We ran HSE06 on Rb3K2LiBi2 [R-3m] and found that its bulk modulus B_0 is 12 GPa.
We ran PET-OMAD-S (machine-learned potential) on Zr2TiGe2 [P4/mbm] and found that its bulk modulus B_0 is 121 GPa.
When Cu4PtAl5 [P4/mmm] is calculated with HSE06, the bulk modulus B_0 is 127 GPa.
When Mg4Sb2N [I4/mmm] is calculated with PBEsol, the bulk modulus B_0 is 67 GPa.
We ran PET-OMat-S (machine-learned potential) on Cu3NbSe4 [I-42m] and found that its bulk modulus B_0 is 64 GPa.
We ran PBEsol on rock-salt CaO [Fm-3m] and found that its bulk modulus B_0 is 116 GPa. As measured, it has a bulk modulus of 114.7 GPa (lime, single crystal, 298 K, adiabatic).
We ran PET-OMat-S (machine-learned potential) on V5Ge [Cmmm] and found that its bulk modulus B_0 is 177 GPa.
We ran PET-OMat-S (machine-learned potential) on Pb2CaNAs [P4/mmm] and found that its bulk modulus B_0 is 54 GPa.
When SrCa3Ir2Ag2N2 [Fmmm] is calculated with PBEsol, the bulk modulus B_0 is 85 GPa.
We ran PET-OMAD-S (machine-learned potential) on Rh3Pt5 [I-4m2] and found that its bulk modulus B_0 is 268 GPa.
When Re7Fe [Fm-3m] is calculated with PBEsol, the bulk modulus B_0 is 372 GPa.
When Co2IrPd [P21/m] is calculated with PET-OMat-S (machine-learned potential), the bulk modulus B_0 is 201 GPa.
When Ba2WInO6 [Fm-3m] is calculated with r2SCAN, the bulk modulus B_0 is 162 GPa.
When SrAuBi [P63/mmc] is calculated with vdW-DF3-opt2, the bulk modulus B_0 is 46 GPa.
We ran r2SCAN on TaHf2Cr4Mo [Pmmm] (on the lattice of TaNb2Cr4Mo) and found that its bulk modulus B_0 is 224 GPa.
We ran SevenNet-l3i5 (machine-learned potential) on IrCo6Pt5 [Cmmm] and found that its bulk modulus B_0 is 212 GPa.
When Al2TeSe [P3m1] is calculated with rev-vdW-DF2, the bulk modulus B_0 is 27 GPa.
When C6H5BrN2 [P-1] is calculated with r2SCAN+D3(BJ), the bulk modulus B_0 is 11 GPa.
When Hg2Cd2S3Se [Pmm2] is calculated with MACE-MPA-0 (machine-learned potential), the bulk modulus B_0 is 46 GPa.
When LiGeBiSe3 [P3m1] is calculated with r2SCAN, the bulk modulus B_0 is 39 GPa.
When SrCu2S4 [I41/a] is calculated with MACE-MPA-0 (machine-learned potential), the bulk modulus B_0 is 58 GPa.
When Zr3SiP [Cmcm] is calculated with PBEsol, the bulk modulus B_0 is 127 GPa.
We ran MACE-MPA-0 (machine-learned potential) on HfNi7 [P-6m2] and found that its bulk modulus B_0 is 181 GPa.
We ran HSE06 on Ca2AsH [P4/nmm] (on the lattice of Ca2SbH) and found that its bulk modulus B_0 is 28 GPa.
When RuIrCu2Al2 [Fmm2] is calculated with PBEsol, the bulk modulus B_0 is 195 GPa.
When ZnY2Cu2 [P4/mbm] is calculated with PBEsol, the bulk modulus B_0 is 78 GPa.
We ran r2SCAN on Be2CuAlTe4 [I-42m] and found that its bulk modulus B_0 is 58 GPa.
When CsSbF4 [C2] is calculated with SevenNet-0 (machine-learned potential), the bulk modulus B_0 is 14 GPa.
We ran HISS on CsVCl6 [F-43m] and found that its bulk modulus B_0 is 5 GPa.
When chalcopyrite CdGeAs2 is calculated with PET-MAD-S 1.6 (machine-learned potential), the bulk modulus B_0 is 61 GPa. As measured, it has a bulk modulus of 69.7 GPa.
When Zr4Au [C2/m] is calculated with PET-OMAD-S (machine-learned potential), the bulk modulus B_0 is 96 GPa.
When CaAuO2 [Cmmm] is calculated with SevenNet-0 (machine-learned potential), the bulk modulus B_0 is 96 GPa.